Computed values

C14H4O6 in P21/c by r2SCAN -> r2SCAN gap without the coupling 1.90 eV
SnCuLaS₃ in P2₁/m by r2SCAN -> r2SCAN gap without the coupling 1.27 eV
Na₂Cs₃I₃Br₂ in I4/mmm by r2SCAN -> r2SCAN gap without the coupling 4.27 eV
NaK₅O₂Br₂ in Amm2 by r2SCAN -> r2SCAN gap without the coupling 1.70 eV
BiNa₂Rb in Pmmn by r2SCAN -> r2SCAN gap without the coupling 0.31 eV
ZnCdK₂F₆ in Fm3̄m by r2SCAN -> r2SCAN gap without the coupling 4.06 eV
Li3BiBr6 in C2 by r2SCAN -> r2SCAN gap without the coupling 3.65 eV
Al₂YN₃ in Cmc2₁ by r2SCAN -> r2SCAN gap without the coupling 2.64 eV